According to HSE06 on r2SCAN geometries, heavily doped InAs (F-43m) with 3.12% substitution of As by Si ([Si] = 5.6×10²⁰ cm⁻³) (periodic array of neutral dopants, at the undoped r2SCAN+rVV10 lattice, no spin-orbit coupling) (remark: not checked against measurements) has a number of free holes per dopant of 1 and a calculated band gap of the undoped host of 0.381 eV.
According to TASK on r2SCAN geometries, heavily aluminum-doped SiGe (F-43m, 1.5×10²¹ dopant atoms/cm³ on 6.25% of the germanium sites) (ordered alloy, periodic array of neutral dopants, at the undoped r2SCAN lattice, no spin-orbit coupling) (remark: not checked against measurements) has a number of free holes per dopant of 1.
According to TASK on r2SCAN+rVV10 geometries, V-doped 2H-MoS2 (P63/mmc, 12.5% of Mo sites substituted, 2.3×10²¹ cm⁻³) (bulk layered crystal, periodic array of neutral dopants, at the undoped r2SCAN+rVV10 lattice, no spin-orbit coupling) (remark: not checked against measurements) has a number of free holes per dopant of 1.
At the TASK on r2SCAN geometries level, SiGe (F-43m) with In on 6.25% of the Ge sites (1.5×10²¹ cm⁻³) (ordered alloy, periodic array of neutral dopants, at the undoped r2SCAN lattice, no spin-orbit coupling) (remark: not checked against measurements) shows a number of free holes per dopant of 1.
According to TASK on r2SCAN geometries, heavily silicon-doped GaAs (F-43m, 1.4×10²¹ dopant atoms/cm³ on 6.25% of the arsenic sites) (periodic array of neutral dopants, at the undoped r2SCAN lattice, no spin-orbit coupling) (remark: not checked against measurements) has a number of free holes per dopant of 1.
At the LAK on r2SCAN+rVV10 geometries level, Ta-doped 2H-WS2 (P63/mmc, 12.5% of W sites substituted, 2.3×10²¹ cm⁻³) (bulk layered crystal, periodic array of neutral dopants, at the undoped r2SCAN+rVV10 lattice, no spin-orbit coupling) (remark: not checked against measurements) shows a number of free holes per dopant of 1.
According to r2SCAN meta-GGA, heavily doped InP (F-43m) with 1.56% substitution of In by Cd ([Cd] = 3.1×10²⁰ cm⁻³) (periodic array of neutral dopants, at the undoped r2SCAN+rVV10 lattice, no spin-orbit coupling) (remark: not checked against measurements) has a number of free holes per dopant of 1.
At the LAK on r2SCAN geometries level, heavily doped GaAs (F-43m) with 1.56% substitution of As by C ([C] = 3.4×10²⁰ cm⁻³) (periodic array of neutral dopants, at the undoped r2SCAN lattice, no spin-orbit coupling) (remark: not checked against measurements) shows a number of free holes per dopant of 1.
According to TASK on r2SCAN geometries, heavily germanium-doped GaAs (F-43m, 1.4×10²¹ dopant atoms/cm³ on 6.25% of the arsenic sites) (periodic array of neutral dopants, at the undoped r2SCAN lattice, no spin-orbit coupling) (remark: not checked against measurements) has a number of free holes per dopant of 1.
At the TASK on r2SCAN geometries level, zinc-blende SiC (3C, F-43m) containing 4.5×10²⁰ B atoms/cm³ in place of 0.926% of the Si atoms (periodic array of neutral dopants, at the undoped r2SCAN lattice, no spin-orbit coupling) (remark: not checked against measurements) shows a number of free holes per dopant of 1.
At the r2SCAN meta-GGA level, GaN:Mg (P6₃mc) with [Mg] = 9.2×10²⁰ cm⁻³ (2.08% of Ga sites) (periodic array of neutral dopants, at the undoped r2SCAN lattice, no spin-orbit coupling) (remark: not checked against measurements) shows a number of free holes per dopant of 1.
According to LAK on r2SCAN geometries, 1.56 at.% Al-substituted Ge (Fd-3m, impurity density 6.8×10²⁰ cm⁻³) (periodic array of neutral dopants, at the undoped r2SCAN lattice, no spin-orbit coupling, conduction band edge taken at L) (remark: not checked against measurements) has a number of free holes per dopant of 1.